First-principles data

formula; theory; minimum interfacial distance [Å]; interface dipole Δ [eV]
Pd3S(111) (Cmcm)/CdS(100) (F-43m); r²SCAN+rVV10; 2.32; 0.0877